r²SCAN+rVV10 gives TeSe2 (P2_1) a single-axis rms displacement u_rms (Te, 298 K) of 0.145 Å and a single-axis rms displacement u_rms (Se, 298 K) of 0.153 Å.

r²SCAN predicts that MnAg2Sb2S6 (C2/m) has a single-axis rms displacement u_rms (Ag, 298 K) of 0.133 Å, a single-axis rms displacement u_rms (Mn, 298 K) of 0.118 Å, a single-axis rms displacement u_rms (Sb, 298 K) of 0.104 Å and a single-axis rms displacement u_rms (S, 298 K) of 0.119 Å.

r²SCAN+rVV10 predicts that Er6CsCI12 (R-3) has a single-axis rms displacement u_rms (Cs, 298 K) of 0.199 Å, a single-axis rms displacement u_rms (Er, 298 K) of 0.103 Å, a single-axis rms displacement u_rms (C, 298 K) of 0.139 Å and a single-axis rms displacement u_rms (I, 298 K) of 0.129 Å.

r²SCAN+U predicts that TiCoTeO6 (P-31c) has a single-axis rms displacement u_rms (Co, 298 K) of 0.078 Å, a single-axis rms displacement u_rms (Ti, 298 K) of 0.073 Å, a single-axis rms displacement u_rms (Te, 298 K) of 0.060 Å and a single-axis rms displacement u_rms (O, 298 K) of 0.075 Å.

r²SCAN+rVV10 gives chalcopyrite AgInSe2 (I-42d) a single-axis rms displacement u_rms (Ag, 298 K) of 0.214 Å, a single-axis rms displacement u_rms (In, 298 K) of 0.138 Å and a single-axis rms displacement u_rms (Se, 298 K) of 0.149 Å.

r²SCAN predicts that SnCu3 (Cmcm) has a single-axis rms displacement u_rms (Cu, 298 K) of 0.104 Å and a single-axis rms displacement u_rms (Sn, 298 K) of 0.085 Å.

r²SCAN predicts that fergusonite TaLuO4 (C2/c) has a single-axis rms displacement u_rms (Lu, 298 K) of 0.063 Å, a single-axis rms displacement u_rms (Ta, 298 K) of 0.057 Å and a single-axis rms displacement u_rms (O, 298 K) of 0.076 Å.

r²SCAN+U predicts that V2CoMg2O8 (Cmce) has a single-axis rms displacement u_rms (Mg, 298 K) of 0.075 Å, a single-axis rms displacement u_rms (Co, 298 K) of 0.074 Å, a single-axis rms displacement u_rms (V, 298 K) of 0.061 Å and a single-axis rms displacement u_rms (O, 298 K) of 0.079 Å.

r²SCAN gives ZnBaOSe (P3m1) a single-axis rms displacement u_rms (Ba, 298 K) of 0.117 Å, a single-axis rms displacement u_rms (Zn, 298 K) of 0.119 Å, a single-axis rms displacement u_rms (O, 298 K) of 0.116 Å and a single-axis rms displacement u_rms (Se, 298 K) of 0.106 Å.

r²SCAN predicts that Ca5Ge2P6 (Pbam) has a single-axis rms displacement u_rms (Ca, 298 K) of 0.098 Å, a single-axis rms displacement u_rms (Ge, 298 K) of 0.085 Å and a single-axis rms displacement u_rms (P, 298 K) of 0.090 Å.

r²SCAN gives AlK2F5 (P4/mmm) a single-axis rms displacement u_rms (K, 298 K) of 0.149 Å, a single-axis rms displacement u_rms (Al, 298 K) of 0.097 Å and a single-axis rms displacement u_rms (F, 298 K) of 0.138 Å.

r²SCAN predicts that Fe6HfGe6 (P6/mmm) has a single-axis rms displacement u_rms (Hf, 298 K) of 0.067 Å, a single-axis rms displacement u_rms (Fe, 298 K) of 0.065 Å and a single-axis rms displacement u_rms (Ge, 298 K) of 0.072 Å.

r²SCAN+rVV10 gives Ca3P2 (C2/m) a single-axis rms displacement u_rms (Ca, 298 K) of 0.109 Å and a single-axis rms displacement u_rms (P, 298 K) of 0.105 Å.

r²SCAN gives Lu7YO12 (I212121) a single-axis rms displacement u_rms (Lu, 298 K) of 0.061 Å, a single-axis rms displacement u_rms (Y, 298 K) of 0.061 Å and a single-axis rms displacement u_rms (O, 298 K) of 0.072 Å.

r²SCAN+U predicts that CrCaSrF7 (Pnma) has a single-axis rms displacement u_rms (Sr, 298 K) of 0.097 Å, a single-axis rms displacement u_rms (Ca, 298 K) of 0.091 Å, a single-axis rms displacement u_rms (Cr, 298 K) of 0.081 Å and a single-axis rms displacement u_rms (F, 298 K) of 0.128 Å.

r²SCAN+rVV10 predicts that Ag3Er2CsTe5 (Cmcm) has a single-axis rms displacement u_rms (Cs, 298 K) of 0.140 Å, a single-axis rms displacement u_rms (Ag, 298 K) of 0.152 Å, a single-axis rms displacement u_rms (Er, 298 K) of 0.113 Å and a single-axis rms displacement u_rms (Te, 298 K) of 0.112 Å.